DFT results

r²SCAN+rVV10+SOC run on Hf2SnSe5Te in Cm finished: E_f = -1.07 eV atom⁻¹
r²SCAN+SOC run on ScPdAu in I4mm, #107 finished: V/N = 17.5 Å³/atom
DFT-PBEsol run on Ge5SSe3Te in R3m, at 6 GPa finished: minimum optical phonon frequency ω_min at the Γ point (imaginary modes negative) = 24.16 cm^-1
DFT-HSE06 run on Mn₂InGa in P4/mmm, #123 finished: average DOS within approximately ±0.2 eV of the Fermi level = 0.308 states/eV per atom, spin polarization near the Fermi level = -5.60 %, largest single-site spin moment (m_max) = 4.362 μ_B
optPBE-vdW run on NiRu₃Co₄ in C222, #21 finished: magnetic moment = 0.56 μB per atom
DFT-HSE06 run on FeAl2 in Fmmm finished: magnetic moment = 0.00 μB per atom
PET-OMAD-S+D3(BJ) (machine-learned potential) run on Cu₂ZrSeS₂ in Cm, #8 finished: E_f = -0.89 eV atom⁻¹
PBEsol+DMFT run on YNbGa in P4/nmm, #129 finished: calculated band gap E_g = 0.00 eV
PET-OMAD-S (machine-learned potential) run on Al₂AsSb in Pmm2, #25 finished: modulus of rigidity (Hill average) = 30.72 GPa, Young's modulus (Voigt–Reuss–Hill average) = 78.21 GPa, polycrystalline Poisson's ratio ν (Hill average) = 0.273, empirical-model Hv = 4.639 GPa, longitudinal wave velocity of the polycrystalline aggregate = 4.942 km/s, isotropic aggregate V_S = 2.762 km/s
rev-vdW-DF2 run on VNbMo₄ in P3̄m1, #164 finished: calculated band gap E_g = 0.00 eV
DFT-r2SCAN run on Rb₃Ag₂I₅ in Immm, #71 (remark: without LO-TO splitting) finished: ω_max(Γ) = 125 cm^-1
DFT (LDA) run on InGaTe₃ in Cmc2₁, #36, +4.5% uniaxial strain along [100] finished: E(ε) − E(0) = 9.455 meV/atom, tension-positive uniaxial stress = 2.039 GPa
DFT-PBEsol run on Ba₂Cu₃S₅ in Cmmm, #65, +1% biaxial strain in the (001) plane (remark: without LO-TO splitting) finished: ω_max(Γ) = 348 cm^-1
DFT-r2SCAN run on Bi₂O₂Se in I4/mmm, #139, +1.5% uniaxial strain along [001] (remark: without LO-TO splitting) finished: ω_max(Γ) = 435 cm^-1
DFT-PBEsol run on CuCdSn₂Sb₄ in I4̄, #82 finished: calculated band gap E_g = 0.00 eV
DFT-HSE06 run on RuRh7 in Fm-3m (remark: doubtful) finished: average DOS within approximately ±0.2 eV of the Fermi level = 0.859 states/eV per atom